DFT results

Within r2SCAN meta-GGA, iron gallium germanide (Fe₆GaGe) (#123) (remark: elastically unstable) is found to have a density of 8.19 g/cm³.
Ba2ZnF8 (C2/m) was studied in r2SCAN meta-GGA, where its density equals 5.05 g/cm³.